K₂AgO₄N [#29] by r2SCAN meta-GGA => ΔH_f -0.93 eV atom⁻¹
KF₃ [#140] by HSE06 hybrid DFT => ΔH_f -1.32 eV atom⁻¹
RbThTiS4 [P4/nmm] by HSE06 hybrid DFT => ΔH_f -1.82 eV atom⁻¹
InZn₂Co [#65] by r2SCAN meta-GGA => ΔH_f 0.00 eV atom⁻¹
Sr₅BaAs₃ [#1] by r2SCAN meta-GGA => ΔH_f -1.11 eV atom⁻¹
Cr2IrSe5 [Pnma] by r2SCAN+rVV10 => ΔH_f -0.66 eV atom⁻¹
Ti₂Si₅ [#51] by r2SCAN meta-GGA => ΔH_f -0.41 eV atom⁻¹
InTlSiF₆ [#67] by r2SCAN+rVV10 => ΔH_f -2.81 eV atom⁻¹
TaAgS₃ [#63] by r2SCAN meta-GGA => ΔH_f -0.80 eV atom⁻¹
NbAsS₅ [#1] by r2SCAN+rVV10 => ΔH_f -0.57 eV atom⁻¹
Nb₃HfS₂ [#99] by MS2 => ΔH_f -0.84 eV atom⁻¹
Ni₃Ti₂ZrAs [#129] by r2SCAN meta-GGA => ΔH_f -0.57 eV atom⁻¹
TaHf₅As₃ [#58] by r2SCAN meta-GGA => ΔH_f -0.86 eV atom⁻¹
ZrMnYCaO₆ [#9] by r2SCAN meta-GGA => ΔH_f -3.24 eV atom⁻¹
TiSn2 [Fddd] by r2SCAN meta-GGA => ΔH_f -0.21 eV atom⁻¹
SnZnCaN₂ [#62] by r2SCAN meta-GGA => ΔH_f -0.42 eV atom⁻¹
Ni₄NbTi₅ [#83] by r2SCAN meta-GGA => ΔH_f -0.28 eV atom⁻¹
Ta₃N₄ [#220] by r2SCAN meta-GGA => ΔH_f -0.83 eV atom⁻¹
ReInS₃ [#2] by r2SCAN+rVV10 => ΔH_f -0.64 eV atom⁻¹
AcRbTe₂ [#225] by r2SCAN+rVV10 => ΔH_f -1.56 eV atom⁻¹
GaAg₃I₄ [#1] by r2SCAN+rVV10 => ΔH_f -0.32 eV atom⁻¹
Ca₃CSe [#186] by r2SCAN meta-GGA => ΔH_f -0.97 eV atom⁻¹
BeMg₂Si₃N₆ [#9] by r2SCAN meta-GGA => ΔH_f -1.34 eV atom⁻¹
BaSrZrO4 [P21/c] by r2SCAN meta-GGA => ΔH_f -3.39 eV atom⁻¹